At the DFT-r2SCAN level, HfNb2N (100) (P4/nmm, no. 129) (8.1 Å thick film) shows a density of states within about 0.2 eV of the Fermi level of 0.714 states/eV per atom.
At the r²SCAN+rVV10 level, a (110)-cut slab of LaAlGe (about 8 Å thick, with indium in place of the outermost aluminum) shows a density of states within about 0.2 eV of the Fermi level of 0.478 states/eV per atom.
According to DFT-PBEsol, a (101)-cut slab of CrAl4 (~12 Å slab cut parallel to {215} of the tetragonal parent structure, with In occupying the outermost Al sites) has a density of states within about 0.2 eV of the Fermi level of 0.568 states/eV per atom and a largest spin moment on one atom of 2.224 μB.
At the DFT-r2SCAN level, V7Ru5 (010) (Cmmm, no. 65) (12.6 Å thick film) shows a density of states within about 0.2 eV of the Fermi level of 0.812 states/eV per atom.
According to DFT-PBEsol, Ag2CuSnSe4 (100) (I-42m, no. 121) (11.4 Å thick film) has a density of states within about 0.2 eV of the Fermi level of 0.413 states/eV per atom.
At the DFT-PBEsol level, BaFe2H6 (10-11) (P6/mmm, no. 191) (9.2 Å thick film) shows a density of states within about 0.2 eV of the Fermi level of 0.237 states/eV per atom, a spin polarisation near the Fermi level of -34.06 % and a largest spin moment on one atom of 2.366 μB.
At the DFT-HSE06 level, LuCuSi (11-20) (P63/mmc, no. 194) (8.1 Å thick film) (remark: doubtful) shows a density of states within about 0.2 eV of the Fermi level of 0.155 states/eV per atom.
At the MS0 level, AuAsTe (100) (C2/m, no. 12) (11.8 Å thick film) shows a density of states within about 0.2 eV of the Fermi level of 0.449 states/eV per atom.
At the DFT-PBEsol level, Ru2PtCuAl2 (100) (Cmmm, no. 65) (8.3 Å thick film) shows a density of states within about 0.2 eV of the Fermi level of 1.037 states/eV per atom.
At the TM level, IrCo2Al4 (0001) (R-3m, no. 166) (6.5 Å thick film) shows a density of states within about 0.2 eV of the Fermi level of 0.653 states/eV per atom.
At the DFT-HSE06 level, CrTi2MoN4 (11-20) (P3m1, no. 156) (4.2 Å thick film) (remark: doubtful: the average over energy may be far from the value at the Fermi level itself, and can even change the other way) shows a density of states within about 0.2 eV of the Fermi level of 0.306 states/eV per atom.
According to AM05, FeCoPt (11-20) (P-6m2, no. 187) (10.2 Å thick film) has a density of states within about 0.2 eV of the Fermi level of 0.790 states/eV per atom, a spin polarisation near the Fermi level of -62.55 % and a largest spin moment on one atom of 3.018 μB.